At the SOGGA level, Al3Mn4Ta (1 1 0) (P4/mmm, No. 123) (slab thickness = 10.6 Å) shows an electronic density of states near the Fermi level (within about 0.2 eV) of 0.879 states/eV per atom, a spin polarisation near the Fermi level of -45.08 % and a maximum local spin moment of 3.111 μ_B. According to HSE06, the (001) surface of Sr3Au4Cu2 (C2/m) (8.4 Å film) (remark: doubtful) has an electronic density of states near the Fermi level (within about 0.2 eV) of 0.316 states/eV per atom. According to r2SCAN, AlZn2CaSi (1 0 0) (I-4m2, No. 119) (slab thickness = 4.0 Å) (remark: doubtful) has an electronic density of states near the Fermi level (within about 0.2 eV) of 0.665 states/eV per atom. At the vdW-DF2 level, CaBa5 (1 0 1) (P4/mmm, No. 123) (slab thickness = 13.7 Å) shows an electronic density of states near the Fermi level (within about 0.2 eV) of 1.604 states/eV per atom. At the HSE12s level, a (10-10) slab of GaRhLa (around 12 Å in thickness, indices relative to the ordered structure's axes, outermost La exchanged for Y) shows an electronic density of states near the Fermi level (within about 0.2 eV) of 0.599 states/eV per atom. At the r2SCAN level, CuAuRh2Sc4 (10-10) (R-3m, No. 166) (slab thickness = 4.0 Å) shows an electronic density of states near the Fermi level (within about 0.2 eV) of 0.773 states/eV per atom. At the HSE06 level, the (10-11) surface of Ti6Ni7 (R-3m) (12.1 Å film) shows an electronic density of states near the Fermi level (within about 0.2 eV) of 0.736 states/eV per atom. According to r2SCAN, a (100) film of Ti5Sn (about 8 Å thick, with Zr for the outermost Ti) has an electronic density of states near the Fermi level (within about 0.2 eV) of 1.000 states/eV per atom. At the r2SCAN level, CoMgGe (1 0 0) (P4/nmm, No. 129) (slab thickness = 13.4 Å) shows an electronic density of states near the Fermi level (within about 0.2 eV) of 0.726 states/eV per atom. According to HSE06, the (110) surface of Y2ScZn (P4mm) (4.8 Å film) has an electronic density of states near the Fermi level (within about 0.2 eV) of 0.707 states/eV per atom. At the PBEsol level, Zr3S (1 1 0) (I-4, No. 82) (slab thickness = 15.2 Å) shows an electronic density of states near the Fermi level (within about 0.2 eV) of 0.920 states/eV per atom. At the LDA level, Pt7Ti (1 0 0) (I4/mmm, No. 139) (slab thickness = 9.7 Å) shows an electronic density of states near the Fermi level (within about 0.2 eV) of 0.890 states/eV per atom. According to PBEsol, the (100) surface of PtB (I4/mmm) (9.5 Å film) has an electronic density of states near the Fermi level (within about 0.2 eV) of 0.312 states/eV per atom. According to r²SCAN+SOC, the (11-20) surface of Mg2LaZn2Sn2 (R-3m) (9.4 Å film) has an electronic density of states near the Fermi level (within about 0.2 eV) of 0.376 states/eV per atom. At the TASK level, AuPt3 (1 1 0) (Pmmm, No. 47) (slab thickness = 11.4 Å) shows an electronic density of states near the Fermi level (within about 0.2 eV) of 1.425 states/eV per atom. At the HSE06 level, the (100) surface of Mg2Y2Cu (Ibam) (12.7 Å film) shows an electronic density of states near the Fermi level (within about 0.2 eV) of 0.721 states/eV per atom. At the HSE03 level, Zn4Cu2Y3 (C2/m, No. 12) shows an electronic density of states near the Fermi level (within about 0.2 eV) of 0.707 states/eV per atom. According to HISS, Ni6YGe6 (10-11) (P6/mmm, No. 191) (slab thickness = 7.7 Å) has an electronic density of states near the Fermi level (within about 0.2 eV) of 0.348 states/eV per atom. At the r2SCAN level, a (11-20) slab of Sr2Ba5 (approx. thickness: 10 Å, orientation: {110} (parent cubic basis)) shows an electronic density of states near the Fermi level (within about 0.2 eV) of 1.231 states/eV per atom. According to r²SCAN+D3(BJ), the (10-10) surface of SrMg2Ag2Sn2 (R-3m) (5.4 Å film) has an electronic density of states near the Fermi level (within about 0.2 eV) of 0.327 states/eV per atom. At the HSE06 level, In5Ti4Sc (P4/mmm, No. 123) (remark: doubtful) shows an electronic density of states near the Fermi level (within about 0.2 eV) of 0.308 states/eV per atom, a spin polarisation near the Fermi level of 27.88 % and a maximum local spin moment of 1.258 μ_B. According to LDA, Cr8Mo (1 0 1) (I4/mmm, No. 139) (slab thickness = 8.1 Å) has an electronic density of states near the Fermi level (within about 0.2 eV) of 1.090 states/eV per atom. According to r2SCAN, PdCo2Sc3 (P4/mmm, No. 123) has an electronic density of states near the Fermi level (within about 0.2 eV) of 0.350 states/eV per atom, a spin polarisation near the Fermi level of 50.62 % and a maximum local spin moment of 1.256 μ_B. According to HSE06, Ni4La3Si2 (0 1 0) (C2/m, No. 12) (slab thickness = 8.0 Å) has an electronic density of states near the Fermi level (within about 0.2 eV) of 0.647 states/eV per atom.